GGA-PBE run on Ba1 O6 Sr1 Ti2 (space group Cm), +3% (001) biaxial strain finished: hole eff. mass (directional harmonic avg.) = 1.387 m_e, E(ε) − E(0) = 5.660 meV atom⁻¹, mean in-plane normal stress in the tension-positive convention = 2.816 GPa
GGA-PBEsol run on MoSeTe, sheet, +2.4% biaxial strain in its plane finished: ionization energy = 5.2 eV
GFN1-xTB (tight binding) run on rutile TiO2 (space group P4_2/mnm), -1.5% (100) biaxial strain finished: theoretical direct band gap = 1.480 eV [experiment: unstrained TiO2 (rutile, P42/mnm): smallest direct gap 3.2 eV]
GGA-PBE run on Hf1 Ti2 (space group C2/m), under uniaxial strain of -1.2% in the [001] direction finished: average DOS within approximately ±0.2 eV of the Fermi level = 1.111 states/eV per atom, E(ε) − E(0) = 1.150 meV atom⁻¹, uniaxial stress (tension positive) = -1.385 GPa
r²SCAN run on Al4 As1 P3 (space group I-42m) finished: hole eff. mass (directional harmonic avg.) = 0.341 m_e, G_VRH = 50.39 GPa, aggregate Young's modulus Y (VRH) = 126.8 GPa, elastic stiffness constant C11 = 133.0 GPa, elastic stiffness constant C12 = 64.50 GPa
LAK run on MnP-type NiGe finished: average DOS within approximately ±0.2 eV of the Fermi level = 0.251 states/eV per atom
GGA-PBE run on Te2 W1, freestanding sheet finished: average DOS within approximately ±0.2 eV of the Fermi level = 0.164 states/eV per atom
GGA-PBEsol run on Ni2 Pt1 Si4 Ti1 (space group Pm) finished: average DOS within approximately ±0.2 eV of the Fermi level = 0.447 states/eV per atom
PET-OMAD-S (machine-learned potential) run on C1 Hf6 N3 (space group Pm), +1.5% (100) biaxial strain finished: cell volume per atom = 14 Å³/atom
PET-OMat-S (machine-learned potential) run on Co5 Ni1 Ti4 (space group P4/mmm), -0.5% (110) biaxial strain finished: E(ε) − E(0) = 0.561 meV atom⁻¹, mean in-plane normal stress in the tension-positive convention = -1.449 GPa
GGA-PBEsol run on O6 Sn1 Ti1 Zn2 (space group R3), under uniaxial strain of +0.5% in the [0001] direction finished: me* = 1.29 m_e
GGA-PBE run on Au1 Bi1 Cu1 Sn1 (space group P2/m), under uniaxial strain of -0.8% in the [010] direction (remark: doubtful) finished: uniaxial stress (tension positive) = -0.345 GPa
PET-OMAD-S (machine-learned potential) run on Mo1 N2 Nb1 (space group P-3m1) finished: G_VRH = 143.9 GPa, aggregate Young's modulus Y (VRH) = 375.2 GPa, elastic stiffness constant C11 = 441.9 GPa, elastic stiffness constant C12 = 227.4 GPa, elastic stiffness constant C13 = 248.9 GPa, elastic stiffness constant C33 = 565.4 GPa
GGA-PBEsol run on Sn4SSe2Te (space group Pmm2), -1% biaxial strain in the (001) plane finished: largest Sn–ligand distance in the first coordination shell = 3.201 Å, εzz (z normal to the (001) plane) = 0.738 %
GGA-PBEsol run on NiRuAl2 (space group P4/mmm) (remark: without LO-TO splitting) finished: highest optical phonon frequency at Γ = 386 1/cm
GGA-PBEsol run on N1 Zr1 (space group P6_3/mmc) (remark: without LO-TO splitting) finished: highest optical phonon frequency at Γ = 640 1/cm